DFT results

HLE16 predicts that the Cu2GeS2Te (1 0 0) surface (space group Imm2, #44) (7.8 Å film) has an electron affinity of 5.7 eV.
HISS gives Ta2MoN3 (space group P-62m, #189) an electronic density of states near the Fermi level (within about 0.4 eV) of 0.420 states/eV per atom.
r²SCAN predicts that a calcium atom occupying a magnesium lattice site (Ca_Mg) in MgRh2Pt (space group P4/mmm, #123) (1 in 8) has an electronic density of states near the Fermi level (within about 0.4 eV) of 0.777 states/eV per atom.
r²SCAN predicts that a neutral vacancy on the tantalum sublattice (V_Ta) (site 3 of 3) in HfTa3N6 (space group P2_1/m, #11) (40-atom cell) has an average outward relaxation of the first-neighbor shell around the defect of 0.127 angstrom and a maximum atomic displacement in the host lattice of 0.315 angstrom.